First-principles data

At the r2SCAN level, AlInTe2 (C2/m) shows a mean Te-site bond distance (CN = 2) of 2.630 Å.
At the PBEsol level, AlKTe2 (C2) shows a mean Te-site bond distance (CN = 2) of 2.623 Å.
At the PBEsol level, BaSe2Te (Cc) shows a mean Te-site bond distance (CN = 2) of 2.617 Å.